At the DD-PBE0 on HSE06 geometries level, Hf on Zr's site next to interstitial O in monoclinic ZrO2 (P21/c) (charge -1, spin 1/2, about C1 symmetry, nucleus: Zr with 8 O at 2.06 to 2.37 Å, 2.35 Å from the atom with the most spin) (remark: this charge is never the stable one; the isotropic part lacks core polarization) shows a b(⁹¹Zr) (axial hf coupling, A∥ = a + 2b) of -0.39 MHz.